{"formula": "Hf₄Al₃", "sg": "Cmmm, #65", "case": "neutral V_{Hf} (15-fold site), aluminum-rich, 28 atoms/cell", "xc": "DFT (PBEsol)", "formation enthalpy [eV]": 3.3}